First-principles data

Crystal; Symmetry; Method; Calculated density [g/cm^3]; Average nearest-neighbor distance [angstrom]; Unit cell dimension a [angstrom]; Lattice parameter b [angstrom]; c-axis length [angstrom]; Angle between the a and c axes of the conventional cell [deg]
Al₃PAs₂; Cc; PBEsol; 3.284; 2.402; 6.869; 11.90; 6.868; 109.4